Task: estimate the r²SCAN+rVV10 on rev-vdW-DF2 geometries result for an ordered monolayer of the phosphonic acid C11H23O3P (R-PO(OH)2 → RPO3H* + ½ H2, R = undec-10-enyl) on unmodified gold (111) (3.92 × 10¹⁴ molecules/cm², 2 per cell) (remark: not checked against measurements; without the herringbone reconstruction).
Answer: average reaction energy per adsorbate (uncoated surface and gas as reference, negative = favourable) -1.35 eV and Φ<sub>bare</sub> 5.30 eV